At the PBE0-D3(BJ)//ωB97X-D3(BJ) level, the gas-phase dissociative electron attachment e⁻ + RuH(iPr-amd)(CO)2 → Ru(iPr-amd)(CO)2 + H⁻ (iPr-amd: N,N'-diisopropylacetamidinato) (remark: not checked against measurements) shows a thermochemical onset at 0 K of 2.12 eV.
At the r2SCAN-D4//ωB97X-D3(BJ) level, the gas-phase ion-pair formation e⁻ + As(SMe)3 → As(SMe)2⁺ + SMe⁻ + e⁻ (remark: not checked against measurements) shows a thermochemical onset at 0 K of 7.39 eV.